| Formula | Symmetry | System | Functional | Result |
|---|---|---|---|---|
| CuInSeS | I212121 | (011) surface, ending in Cu over S and, on the other side, ending in Se over In | DFT-r2SCAN | averaged surface energy E_surf 0.46 J m⁻²; mean tensile surface stress averaged over in-plane directions -0.1 N/m |
| cubic La3Ru4Sn13 | No. 223 | (1 0 0)-oriented surface, outermost layer 2 Sn, subsurface 2 Sn and LaRu4 and, on the other side, outermost layer La2Sn5, subsurface 2 Sn | DFT-r2SCAN | averaged surface energy E_surf 0.99 J m⁻²; mean tensile surface stress averaged over in-plane directions 1.0 N/m |
| CdIn4Sb4Se | R3m | (0001) surface, ending in Cd over Se and, on the other side, ending in Sb over In, Sb, In, Sb, In and Sb | r2SCAN+rVV10 | averaged surface energy E_surf 0.90 J m⁻²; mean tensile surface stress averaged over in-plane directions -0.6 N/m |
| D03 Fe3Si | - | (1 0 0)-oriented surface, outermost layer 2 Fe, subsurface FeSi and, on the other side, outermost layer FeSi, subsurface 2 Fe | DFT-r2SCAN | averaged surface energy E_surf 2.26 J m⁻²; mean tensile surface stress averaged over in-plane directions 2.9 N/m |
| hexagonal TaSe2 | No. 187 | (0001)-oriented surface, outermost layer Se, subsurface Ta, Se, Se, Ta, Se, Se and Ta | r2SCAN+rVV10 | averaged surface energy E_surf 0.19 J m⁻²; cleavage energy Ecl 24.1 meV/Å^2; mean tensile surface stress averaged over in-plane directions 0.0 N/m |
| orthorhombic BaZn2O3 | No. 71 | (0 0 1)-oriented surface, outermost layer Zn, subsurface O and, on the other side, outermost layer BaO, subsurface Zn | DFT-r2SCAN | averaged surface energy E_surf 0.98 J m⁻²; bulk CBM minus lowest unoccupied surface-state energy 0.30 eV; mean tensile surface stress averaged over in-plane directions 1.8 N/m |
| hexagonal SrAgGa | No. 187 | (0001)-oriented surface, outermost layer Sr, subsurface AgGa and, on the other side, outermost layer AgGa, subsurface Sr | DFT-r2SCAN | averaged surface energy E_surf 0.78 J m⁻²; mean tensile surface stress averaged over in-plane directions 0.3 N/m |
| defect chalcopyrite MnGa2S4 | - | (1 0 2)-oriented surface, outermost layer S, subsurface MnGa2S3 and, on the other side, outermost layer MnGa2S4, subsurface MnGa2S4 | DFT-r2SCAN | averaged surface energy E_surf 0.65 J m⁻²; occupied surface-state energy relative to the VBM 0.80 eV; bulk CBM minus lowest unoccupied surface-state energy 0.26 eV; mean tensile surface stress averaged over in-plane directions 0.1 N/m |
| cubic La3Au3Bi4 | No. 220 | (1 1 0)-oriented surface, outermost layer 2 Bi, subsurface LaAu and, on the other side, outermost layer LaAu, subsurface Bi | r2SCAN+rVV10 | averaged surface energy E_surf 1.08 J m⁻²; mean tensile surface stress averaged over in-plane directions 0.9 N/m |
| tetragonal spinel CuMn2O4 | - | (0 0 1)-oriented surface, outermost layer half a plane of Cu, subsurface 2 O | DFT-r2SCAN | averaged surface energy E_surf 0.74 J m⁻²; mean tensile surface stress averaged over in-plane directions 3.1 N/m |
| triclinic ZnVSF5 | No. 2 | (0 1 0)-oriented surface, outermost layer 2 F (out of 3 F), subsurface V and, on the other side, outermost layer F (out of 3 F), subsurface S | DFT-r2SCAN | averaged surface energy E_surf 0.30 J m⁻²; mean tensile surface stress averaged over in-plane directions 0.5 N/m |
| LaMg3 | Fm-3m | (111) surface, ending in La over Mg and, on the other side, ending in Mg over Mg and Mg | DFT-r2SCAN | averaged surface energy E_surf 1.00 J m⁻²; mean tensile surface stress averaged over in-plane directions 1.0 N/m |
| tetragonal BaNb4O6 | No. 123 | (0 0 1)-oriented surface, outermost layer BaO, subsurface 2 O and, on the other side, outermost layer 2 O, subsurface Nb | DFT-r2SCAN | averaged surface energy E_surf 1.13 J m⁻²; mean tensile surface stress averaged over in-plane directions 2.2 N/m |
| PrNi4B | P6/mmm | (10-11) surface, ending in Pr over Ni and, on the other side, ending in Ni over Ni and 2 Ni | DFT-r2SCAN | averaged surface energy E_surf 1.91 J m⁻²; mean tensile surface stress averaged over in-plane directions 1.8 N/m |
| monoclinic CdSnSbP | No. 9 | (1 1 -1)-oriented surface, outermost layer half a plane of Sb, subsurface Cd and, on the other side, outermost layer half a plane of Sb, subsurface Sn, Sb and Sn | r2SCAN+rVV10 | averaged surface energy E_surf 0.71 J m⁻²; mean tensile surface stress averaged over in-plane directions 0.6 N/m |
| tetragonal Ni3PtSi2 | No. 99 | (0 0 1)-oriented surface, outermost layer Ni, subsurface Si and, on the other side, outermost layer Pt, subsurface Si | DFT-r2SCAN | averaged surface energy E_surf 1.82 J m⁻²; mean tensile surface stress averaged over in-plane directions 2.8 N/m |
| orthorhombic Ca4IrGa3 | No. 25 | (0 1 0)-oriented surface, outermost layer Ca2Ga2, subsurface Ca2IrGa and, on the other side, outermost layer Ca2IrGa, subsurface Ca2Ga2 | DFT-r2SCAN | averaged surface energy E_surf 0.97 J m⁻²; mean tensile surface stress averaged over in-plane directions 0.3 N/m |
| La5Bi3 | P63/mcm | (0001) surface, ending in 2 La over La3Bi3 and, on the other side, ending in La3Bi3 over 2 La | r2SCAN+rVV10 | averaged surface energy E_surf 0.88 J m⁻²; mean tensile surface stress averaged over in-plane directions 1.0 N/m |
| orthorhombic YCo3P2 | No. 59 | (0 1 0)-oriented surface, outermost layer half a plane of Co, subsurface P and, on the other side, outermost layer half a plane of Co, subsurface YCo3P2 | DFT-r2SCAN | averaged surface energy E_surf 1.90 J m⁻²; mean tensile surface stress averaged over in-plane directions 1.0 N/m |
| cubic LiRuIn2 | No. 225 | (1 0 0)-oriented surface, outermost layer 2 In, subsurface LiRu and, on the other side, outermost layer LiRu, subsurface 2 In | DFT-r2SCAN | averaged surface energy E_surf 1.46 J m⁻²; mean tensile surface stress averaged over in-plane directions 0.9 N/m |
| Sc3AsSe2 | Immm | (011) surface, ending in Se over Sc and Se and, on the other side, ending in Sc over As | DFT-r2SCAN | averaged surface energy E_surf 1.01 J m⁻²; mean tensile surface stress averaged over in-plane directions 1.2 N/m |
| orthorhombic YPtSi | No. 62 | (1 0 0)-oriented surface, outermost layer Si, subsurface Pt and, on the other side, outermost layer 2 Y, subsurface Si | DFT-r2SCAN | averaged surface energy E_surf 1.73 J m⁻²; mean tensile surface stress averaged over in-plane directions 1.6 N/m |
| trigonal Pb2Bi2Te5 | No. 164 | (10-11)-oriented surface, outermost layer Te, subsurface Te and Te and, on the other side, outermost layer Te, subsurface Te and Pb | r2SCAN+rVV10 | averaged surface energy E_surf 0.55 J m⁻²; mean tensile surface stress averaged over in-plane directions 0.8 N/m |
| tetragonal Nb21S8 | No. 87 | (1 1 0)-oriented surface, outermost layer Nb, subsurface S and, on the other side, outermost layer S, subsurface Nb and NbS | DFT-r2SCAN | averaged surface energy E_surf 1.67 J m⁻²; mean tensile surface stress averaged over in-plane directions 2.5 N/m |
| orthorhombic AgInTeS | No. 24 | (1 1 0)-oriented surface, outermost layer S, subsurface AgIn and, on the other side, outermost layer Te, subsurface AgIn | r2SCAN+rVV10 | averaged surface energy E_surf 0.44 J m⁻²; occupied surface-state energy relative to the VBM 0.23 eV; mean tensile surface stress averaged over in-plane directions 0.4 N/m |
| tetragonal ordered ZrCuSiAs0.5P0.5 | No. 99 | (1 0 1)-oriented surface, outermost layer half a plane of As, subsurface CuSi and, on the other side, outermost layer half a plane of As, subsurface P | DFT-r2SCAN | averaged surface energy E_surf 1.77 J m⁻²; mean tensile surface stress averaged over in-plane directions 1.9 N/m |
| monoclinic Ti5VC3 | No. 12 | (0 0 1)-oriented surface, outermost layer C, subsurface Ti, Ti2C and V and, on the other side, outermost layer Ti, subsurface Ti2C and V | DFT-r2SCAN | averaged surface energy E_surf 2.74 J m⁻²; mean tensile surface stress averaged over in-plane directions 1.0 N/m |
| Cu2ZnGeTe3S | Cm | (10-1) surface, ending in Ge over Cu2Zn and, on the other side, ending in Te2S over Te | r2SCAN+rVV10 | averaged surface energy E_surf 0.52 J m⁻²; mean tensile surface stress averaged over in-plane directions 0.4 N/m |
| rhombohedral In2Ti5N3 | No. 166 | (10-11)-oriented surface, outermost layer In, subsurface Ti, Ti, N, N and Ti and, on the other side, outermost layer Ti, subsurface N, In, Ti and Ti | DFT-r2SCAN | averaged surface energy E_surf 1.69 J m⁻²; mean tensile surface stress averaged over in-plane directions 2.5 N/m |
| monoclinic Ca2MnVO6 | No. 11 | (0 1 0)-oriented surface, outermost layer Ca2O2, subsurface 2 O and, on the other side, outermost layer 2 O, subsurface MnV | r2SCAN+U | averaged surface energy E_surf 1.11 J m⁻²; occupied surface-state energy relative to the VBM 0.26 eV; mean tensile surface stress averaged over in-plane directions 1.2 N/m |
| tetragonal La2Co3NiP4 | No. 115 | (0 0 1)-oriented surface, outermost layer half a plane of La, subsurface P and, on the other side, outermost layer half a plane of La, subsurface Co | DFT-r2SCAN | averaged surface energy E_surf 1.72 J m⁻²; mean tensile surface stress averaged over in-plane directions 1.6 N/m |
| V2PdC | R-3m | (0001) surface, ending in Pd over V and, on the other side, ending in V over C | DFT-r2SCAN | averaged surface energy E_surf 1.95 J m⁻²; mean tensile surface stress averaged over in-plane directions 0.5 N/m |